Crystal  Symmetry  Case  measured  Functional  Remark  Average electron effective mass [m0]
monoclinic Cd₃Se₄Zn  P2₁, monoclinic  +1.5% [001] uniaxial strain  -  r²SCAN+D4  -  0.10
W3MoSe12  P4  -  -  PBE+U  -  0.31
Si3GeO8  Pmmm  +1% uniaxial strain along [100]  -  DFT (r2SCAN)  -  0.44
trigonal GeO₈Si₂Sn  P3, trigonal  (0001) in-plane biaxial strain of +0.8%  -  DFT (r2SCAN)  -  0.64
orthorhombic Cs₂O₃Pb  Cmc2₁, orthorhombic  under 1 GPa  -  DFT (PBEsol)  -  0.45
tetragonal LaNaO₆Sn₂  P4/mmm, tetragonal  -  -  DFT (PBE)  -  0.21
orthorhombic O₈Ti₃Zr  C222, orthorhombic  +1.5% [001] uniaxial strain  -  DFT (PBEsol)  -  0.63
hexagonal AlB₄Ga₃N₄P₄  P-6m2, hexagonal  (0001) in-plane biaxial strain of +2%  -  optB88-vdW  -  0.12
CaGaSiH  P3m1  -  -  DFT (PBE)  doubtful: the gap is so narrow that the bands may be inverted  0.26
tetragonal Li₂NbO₆V  P4/m, tetragonal  -  -  DFT (PBE)  doubtful  0.48
rhombohedral BrCl₂ISr₂  R3m, rhombohedral  (0001) in-plane biaxial strain of +3.6%  -  DFT (PBEsol)  -  0.34
cubic Ba₂O₆SiTi  Fm-3m, cubic  -  -  DFT (r2SCAN)  doubtful  1.34
rhombohedral Na₂Nb₂O₃Se₃  R3, rhombohedral  -  -  r²SCAN+D3(BJ)  -  0.99
monoclinic MgO₈Zn₇  Pm, monoclinic  (010) in-plane biaxial strain of -1.6%  -  DFT (PBE)  -  0.18
monoclinic AlCu₂O₄Sc  C2/m, monoclinic  (001)-plane biaxial strain: +1.5%, cell clamped out of plane  -  DFT (PBEsol)  -  0.64
monoclinic Ge₄HfN₈Si  C2/m, monoclinic  -1.5% [001] uniaxial strain  -  DFT (PBEsol)  -  0.25
MnI2  -  sheet, +1% uniaxial strain along a shortest lattice vector  -  DFT (PBE)  doubtful  0.97
rhombohedral GaInO₆Sc₂  R3, rhombohedral  (0001) in-plane biaxial strain of -1.5%  -  GLLB-SC  -  0.51
monoclinic Ge₃O₈Zr  P2/m, monoclinic  -  -  vdW-DF-cx  doubtful  0.26
hexagonal BaGeO₃  P6₃mc, hexagonal  -  -  DFT (PBEsol)  -  0.36
rhombohedral BiLiO₂  R-3m, rhombohedral  -  -  DFT (PBEsol)  -  0.37
21R-CSi  -  +1.5% [1-100] uniaxial strain  unstrained CSi (phase not stated): electron mass 0.6 m_e  DFT (PBEsol)  -  0.43
CsAgO  I4/mmm  -  -  TPSS  -  0.45
ZnAl2O4 spinel  Fd-3m  +2.4% biaxial strain in the (001) plane  -  rSCAN  -  0.36
orthorhombic Ca₃Mn₂O₇  Cmcm, orthorhombic  (001) in-plane biaxial strain of -2.4%  -  DFT (PBEsol)  doubtful: the gap is so narrow that the bands may be inverted  0.83
hexagonal La2O3  P-3m1  -  -  DFT (PBE)  doubtful  1.34
Pb2TiSnO6  Pmm2  +1% uniaxial strain along [100], other dimensions held  -  DFT (PBE)  -  0.62
orthorhombic NbO₁₀Ta₃  Amm2, orthorhombic  (001) in-plane biaxial strain of -3.6%  -  WC  -  1.26
orthorhombic BaO₂Sn  Cmc2₁, orthorhombic  -  -  rVV10  -  0.51
half-Heusler ScNiSb  F-43m  -  -  DFT (PBEsol)  doubtful: the gap is so narrow that the bands may be inverted  0.80
ZnS  P63mc  +0.8% biaxial strain in the (0001) plane  unstrained ZnS (phase not stated): electron mass 0.28 m_e (300 K)  DFT (PBEsol)  -  0.17
tetragonal LuO₆Sc₂Y  P4/mmm, tetragonal  -  -  DFT (PBEsol)  -  0.53